Computed values

a-Si₃N₄ with 4.3 NH₂/nm² and 4.3 NH/nm², RuO4 adsorbed, 10 Pa gas pressure, 1.16 nm² cell by transition-state theory on r2SCAN+rVV10 (remark: not checked against measurements; an electron probably moves on adsorption; its electronic state is in doubt; one patch of a glass that a learned potential made; the slab has a lower form) -> log₁₀ of the equilibrium fractional surface coverage of the undissociated molecule at 250 °C, reactions excluded -4.8
NiSi₂/Al₀.₆₇Sc₀.₃₃N/NiSi₂ stack in short circuit ((0001)-oriented wurtzite film, Si-terminated (111) electrodes), 8 cation planes thick, ordered alloy with zigzag chains of the rarer cation, fluorite-type NiSi2 strained to fit the film, abrupt single-domain model, polarized from bottom to top, with one N moved from the film's outermost layer into the electrode at the top interface, one per 83 Å², neutral cell, planes counted from the interface that the polarization points away from by r2SCAN+rVV10 (remark: not checked against measurements) -> shift of the local bands in cation layer 7 caused by the defect, measured from the Fermi energy -0.38 eV, shift of the local bands in cation layer 8 caused by the defect, measured from the Fermi energy -0.26 eV
atomic N adsorbed on hydroxylated monoclinic HfO2(-111), with 2.3 terminal OH, 2.3 bridging OH and 2.3 H2O per nm², coverage 0.76 per nm², reacted: NOH2 (with H2O from the surface, on Hf) by r2SCAN+rVV10 (remark: not checked against measurements; other products may be lower) -> reactive adsorption energy from the gas (negative if exothermic) -1.92 eV
gas-phase dissociation InF3(OMe2) → InF3 + Me2O by r2SCAN-D4//ωB97X-D3(BJ) (remark: not checked against measurements) -> bond dissociation energy D_0 1.19 eV